First-principles data

CaPdBr6 (R-3) | PBE (remark: doubtful) | mean electronic relative permittivity: 7.408 | long-wavelength refractive index (mean over directions): 2.722
AlGaPAs (#160), (11-20) plane strained biaxially by +0.5% | PBEsol (remark: doubtful) | mean electronic relative permittivity: 10.57 | long-wavelength refractive index (mean over directions): 3.252